1. BaZnSi (#194): MACE-MPA-0 (machine-learned potential) formation energy -0.4 eV per atom
2. TaTiVHfS8 (#10): SOGGA11 (remark: doubtful: it includes the strain energy of another functional's geometry) formation energy -1.1 eV per atom
3. Ta3NbC4 (#42): PET-OMat-S (machine-learned potential) formation energy -0.2 eV per atom
4. EuPd5 (#216): DFT (r2SCAN) formation energy -0.4 eV per atom
5. LaPdGa2Si (#107): BLYP (remark: doubtful: it includes the strain energy of another functional's geometry) formation energy -0.6 eV per atom
6. BeHg4S5 (R3m): PET-OMat-S (machine-learned potential) formation energy -0.2 eV per atom
7. Pb3HgS4 (#123): r2SCAN+rVV10 (remark: doubtful: it includes the strain energy of another functional's geometry) formation energy -0.5 eV per atom
8. half-Heusler TiPdGe: OFR2 (remark: doubtful: it includes the strain energy of another functional's geometry) formation energy -0.7 eV per atom
9. Pb4SiC3 (#187): MACE-MPA-0 (machine-learned potential) (remark: doubtful: it includes the strain energy of another functional's geometry) formation energy 1.7 eV per atom
10. InAsSTe2 (#44): DFT (r2SCAN) (remark: doubtful: it includes the strain energy of another functional's geometry) formation energy -0.1 eV per atom
11. Ta2MoMn (Fm-3m): DFT-PBEsol formation energy -0.2 eV per atom
12. Pd4AsN7 (#146): vdW-DF-C09 (remark: doubtful: it includes the strain energy of another functional's geometry) formation energy 0.2 eV per atom